First-principles data

r²SCAN gives Pd2InO4 [I41/a] a volume of 11 Å³ per atom.